According to r2SCAN+rVV10, a surface Ru atom (bonded to 9 Ru, and to Cl and Ti of the adsorbate; 1.2 Å below the adsorbate-free surface's top heavy atom) beside intact adsorbed TiCl4 on Ru(0001), with a quarter layer of O in hcp hollows (2×2) (coverage 0.99 per nm²) (remark: partly dissociated, with a bond stretched by over 18%; at best metastable, as a reacted form is lower; a bond of the surface opens) has a shortest Ru–Ru bond length of 2.57 Å, a length of the longest ruthenium–ruthenium bond of 2.83 Å, an interatomic distance of the Ru-Cl bond (substrate to adsorbate) of 2.45 Å and an interatomic distance of the Ru-Ti bond (substrate to adsorbate) of 3.00 Å.